Simulation summary

transition-state theory on optB88-vdW//r²SCAN+rVV10 predicts that the reaction [C4H9N]H* + HfCl4 → [C4H9N]HfCl3* + HCl at a full inhibitor layer of butylamine (bound by BuNH2 → C4H10N* + ½ H2; 2.5 per nm²) on bare Ru(0001) slab (10 Pa gas pressure, 1.57 nm² cell) (remark: not checked against measurements; from a constrained structure, not a true saddle; the products lie above the transition state; the separated products may be too high; with estimated vibrations) has a base-10 logarithm of the per-site net rate in s⁻¹ at 150 °C, assuming no competing reactions of -10.6, a base-10 logarithm of the per-site net rate in s⁻¹ at 250 °C, assuming no competing reactions of -8.3 and a base-10 logarithm of the per-site net rate in s⁻¹ at 350 °C, assuming no competing reactions of -6.7. CCSD(T)//ωB97X-D3(BJ) gives the gas-phase dissociation AsHBr2 → AsBr2 + H (remark: not checked against measurements) a dissociation energy at 0 K of 2.76 eV. r²SCAN-D4//ωB97X-D3(BJ) gives the reaction AlF2Br(g) + e⁻ → AlF2⁺(g) + Br(g) + 2e⁻ (remark: not checked against measurements) a thermodynamic threshold (T = 0 K) of 13.03 eV. r²SCAN+rVV10 gives a C atom (bonded to 3 H and Si) of intact adsorbed SiMeCl3 on pristine NiSi(010) in the Pnma setting with b as the smallest lattice parameter (surface concentration Γ = 0.89 nm⁻²) (remark: the thin slab distorts; the surface is metastable, as it has a lower form; at best metastable, as a reacted form is lower) a C–H bond length of 1.09 angstrom, a C–Si bond length of 1.86 angstrom and a height z (z = 0 at the top heavy atom of the adsorbate-free surface) of 3.9 angstrom. optB88-vdW//r²SCAN+rVV10 gives the reaction OH* + Hacac → acac* + H2O (Hacac = acetylacetone (enol)) on O-terminated TiN(111) with 1 ML O on the sites of the next N layer and H on 1/3 of the O atoms (0.93 nm² surface unit cell) (remark: not checked against measurements) an adsorbed-product state energy with respect to the isolated reactants of -0.16 eV, an E(separated products) − E(separated reactants) of 0.66 eV and a desorption energy of the gaseous by-product of 0.82 eV. PBE0-D3(BJ)//ωB97X-D3(BJ) gives the product complex of the gas-phase oxygen transfer RhCl(CO) + N2O → RhOCl(CO) + N2 (triplet state) (remark: not checked against measurements) an enthalpy relative to the separated reactants at 298 K of -143.2 kJ/mol. optB88-vdW//rev-vdW-DF2 gives the elementary step CH3C(O)O* + O* → CH2C(O)O* + OH* on Rh(211) (remark: the same calculation in rev-vdW-DF2 missed its lab check) an activation barrier with respect to the separately adsorbed reactants of 1.60 eV. r²SCAN+rVV10 gives the reaction O-H* + (O)2AlMe* → (O)3Al* + CH4 (later ligand exchange; following O-H* + AlMe3 → O-AlMe2* + CH4 and then O-H* + O-AlMe2* → (O)2AlMe* + CH4; the grafted Al is bonded to two O and one OH of the surface) on amorphous SiO2 with a surface OH concentration of 4.1 per nm² (surface cell area 1.45 nm²) (remark: not checked against measurements; one patch of a glass that a learned potential made) a ΔE_rxn (separated products) of 0.08 eV. optB88-vdW//rev-vdW-DF2 gives the reaction Pt(MeCp)* → Pt* + (MeCp)* on Si-terminated PtSi(011) (axes b < a < c) (remark: the same calculation in rev-vdW-DF2 missed its lab check; the saddle is mainly another motion than the bond's breaking) a forward barrier Ea,fwd, referenced to the adsorbed reactant of 0.59 eV. r²SCAN on r²SCAN+rVV10 geometries predicts that the reaction Si-N + CH3OH → Si-OCH3 + H-N of one molecule with one Si-N bond in amorphous SiCN:H dielectric whose H atomic fraction is 39% (represented by Si36N22C28H54) (a single 1.72 Å bond taken as typical, Si under attack has 2 Si–N and 2 Si–C bonds, leaving N bridges 3 Si with angles of 113° and 121° to the attacked bond) (remark: barely checked against measurements; the glass is a bond-switching model; probably about 0.2 eV too low, to judge by coupled cluster on molecules; the attacked bond doesn't fully break) has a transition-state energy relative to the gas-phase molecule and pristine glass of 1.97 eV and an activation energy Ea from the lowest-energy pre-reaction state at the bond of 2.25 eV. scalar-relativistic r²SCAN predicts that an isolated neutral Co–Pb atom pair (lowest-energy state found, ratio of the interatomic potential to the unscreened nuclear repulsion) (remark: not checked against measurements) has a screening function Φ(R = 0.8 Å) of 0.0121 and a screening function Φ(R = 0.9 Å) of 0.00840. RPBE//r²SCAN+rVV10 predicts that the reaction Cl* + H* → HCl(g) (recombinative desorption) at the two atoms of one dimer (Si-Cl and Si-H) on otherwise H-covered 2×1 Si(001) under an in-plane strain of −3.0% (surface cell area 2.22 nm²) (remark: r2SCAN+rVV10 missed its lab check on barriers; the saddle may be that of another motion) has an Ea of 2.48 eV, an energy barrier of the reverse surface reaction, from adsorbed products of -0.01 eV and an energetic span of the reaction path, desorption included (largest rise from any state to a later one) of 2.49 eV. r²SCAN + dilute-defect thermodynamics predicts that hexagonal Pd2Si (P-62m) (0.2 at.% Si-rich) (remark: this method missed its lab check on diffusion in compounds; the crystal distorts easily, so it may depend on the cell) has an effective activation energy of Pd vacancy diffusion along the c axis at 300 °C (formation + migration) of 1.43 eV, an effective activation energy of Si vacancy diffusion along the c axis at 300 °C (formation + migration) of 1.99 eV, an effective diffusion activation energy, interstitial Pd, c direction, 300 °C, including formation and migration contributions of 2.33 eV and an effective diffusion activation energy, interstitial Si, c direction, 300 °C, including formation and migration contributions of 0.00 eV. r²SCAN+rVV10 predicts that TiO2 in the rutile structure with Sc on 2 of the Ti sites and 1 O site left vacant in 8 formula units (coherent epitaxial (101) film on RuO2, most stable of the arrangements tested, P1 structure) (remark: not checked against measurements) has an oxygen character of the valence-band-edge states of 0.98, a titanium character of the conduction-band-edge states of 0.90 and an oxygen character of the conduction-band-edge states of 0.08. RPBE//rev-vdW-DF2 predicts that Al(C2H5)2* → Al(C2H5)* + C2H5* on Al/Ni-terminated NiAl(110) (remark: the saddle has no imaginary mode on a rigid slab) has a forward barrier Ea,fwd, referenced to the adsorbed reactant of 0.61 eV. PBE0-D3(BJ) predicts that the gas-phase reaction Ir(cod)Cp → Ir(cyclo[CH2CH2CHCHCH2CHCHCH])Cp + H (cod: 1,5-cyclooctadiene) (remark: not checked against measurements) has a molar enthalpy of reaction at 298 K of 367.8 kJ/mol and a ΔS at 298 K and 1 bar of 128 J/(mol K). HSE06 gives the Ag_Hf defect in monoclinic HfO2 (P2_1/c) (spin magnetic moments of 0 and 1 μB in charge states +1 and 0, respectively) (remark: one charge is never the lowest (negative U)) a (+/0) donor level above the valence band of 1.50 eV and a (+/0) donor level below the conduction band of 4.22 eV. CCSD(T)//ωB97X-D3(BJ) gives the gas-phase dissociation Mo(O)EtCl → Mo(O)Et + Cl (remark: not checked against measurements; some of this molecule's thresholds have a large triples correction; a ground state's spin is unsure) a dissociation energy at 0 K of 4.71 eV. rev-vdW-DF2 predicts that SiHF3 on the Mo/Si-terminated (110) surface of tetragonal MoSi2 (remark: this method missed its lab check on binding energies) has a harmonic Gibbs free energy of adsorption at 10 Pa and 200 °C of 0.07 eV, a harmonic Gibbs free energy of adsorption at 10 Pa and 300 °C of 0.31 eV and a harmonic Gibbs free energy of adsorption at 10 Pa and 400 °C of 0.55 eV. ωB97X-D3(BJ) gives gaseous GeCp(OH) (name: (cyclopentadienyl)(hydroxo)germanium) a net atomic charge of germanium in the Hirshfeld scheme of 0.29 e, a net Hirshfeld charge on the C₅H₅ ligand of -0.07 e and a net Hirshfeld charge of the hydroxide ligand of -0.22 e. LAK on r²SCAN geometries predicts that an O atom (bonded to 3 In; 2.92 Å from the defect) at interstitial H (charge +1; as a hydroxyl; nearest metals Ga at 2.5 Å, In at 2.7 Å, In at 2.8 Å, Ga at 3.1 Å and In at 3.1 Å) in amorphous InGaZnO4 (a-InGaZnO4) (remark: such values missed their lab check; a learned potential made the glass) has a C_Q(¹⁷O) of 5.07 MHz. LAK + Boltzmann transport with a constant relaxation time gives orthorhombic LaIrIn2 (Cmcm) (r2SCAN-relaxed structure, a < c < b) (remark: the same calculation in r2SCAN missed its lab check on Hall coefficients for a constant mean free path; the mean Hall coefficient's sign depends on the scattering that is assumed) an ordinary Hall effect (OHE) coefficient in a weak a-axis magnetic field at 295 K (negative for electrons) of -2.50 ×10⁻¹⁰ m³/C, an ordinary low-field Hall coefficient RH for B ∥ b at 295 K (negative for electrons) of 3.42 ×10⁻¹⁰ m³/C, an ordinary Hall resistivity per unit field ρH/B at 295 K for weak B along c (negative for electron-like conduction) of 0.519 ×10⁻¹⁰ m³/C and an ordinary ⟨RH⟩ (295 K, B → 0, orientation average) of 0.480 ×10⁻¹⁰ m³/C. LDA on r²SCAN+rVV10 geometries gives wurtzite AlN with Si on an Al site and C on an N site, paired, at the 180° domain wall on (10-10) (m-plane IDB*, defect in the 0 charge state at (0.333, 0.667, 0) + (0.333, 0.667, -0.5), nonpolar parent setting, areal density 1/(93 Å²)) (remark: not checked against measurements) a defect–domain-wall binding energy (positive = attractive) of 0.122 eV and an absolute value of the defect energy difference between the two domains of 0.715 eV. HISS predicts that a-Al2O3/a-InGaZn4O7 interface with a nearby oxygen vacancy (a-Al2O3 side, 1.9 Å from interface 1, site with 4 Al nearest neighbors, Fermi level at the valence band maximum of a-InGaZn4O7, O2 molecule reference) (remark: one site in one model; not converged with the cell's size; a lower structure may be missing; not checked against measurements) has a formation energy, charge state +2 of -2.91 eV.